First-principles data

Task: estimate the PET-MAD-S 1.6 (machine-learned potential) result for In4Al2N5Sb (P3m1).
Answer: min. optical phonon freq. at Γ (imag. as negative) 33.36 cm⁻¹

Q: What does PET-OMat-S (machine-learned potential) give for LiScSn$_{2}$O$_{6}$ (R3) (+2.4% strain along [0001], no Poisson relaxation)?
A: The min. optical phonon freq. at Γ (imag. as negative) is 126.8 cm⁻¹.

Q: What does r2SCAN+D3(BJ) give for 4H-gallium monoselenide (+2% strain along [1$\bar{1}$00], no Poisson relaxation)?
A: The min. optical phonon freq. at Γ (imag. as negative) is 11.67 cm⁻¹.

Task: estimate the DFT (r2SCAN) result for CaBi$_{2}$ (Cmcm).
Answer: min. optical phonon freq. at Γ (imag. as negative) 23.03 cm⁻¹

Task: estimate the DFT (r2SCAN) result for MgMnCo2 (P4/mmm) (-1.5% biaxial strain in the (001) plane).
Answer: min. optical phonon freq. at Γ (imag. as negative) 195.8 cm⁻¹

Q: What does DFT (PBEsol) give for In$_{2}$ZnZrN$_{4}$ (Pm)?
A: The min. optical phonon freq. at Γ (imag. as negative) is 85.37 cm⁻¹.

Q: What does DFT (r2SCAN) give for ordered Na$_{0.5}$Li$_{0.5}$ScTe$_{2}$ (I$\bar{4}$)?
A: The min. optical phonon freq. at Γ (imag. as negative) is 40.54 cm⁻¹, the mean high-frequency relative permittivity is 5.053, the mean long-wavelength refractive index is 2.248 and the birefringence (n$_{e}$ − n$_{o}$) is 0.047.

Task: estimate the DFT (PBEsol) result for Mg$_{2}$GaSn (I4/mmm).
Answer: min. optical phonon freq. at Γ (imag. as negative) 87.50 cm⁻¹, e-ph resistivity at room temperature (I ∥ ab) 9.191 micro-ohm cm, ρ$_{ph}$(300 K) along c 13.06 micro-ohm cm, λ$_{ep}$ 0.782 and electron mean free path λ (300 K) 7.783 nm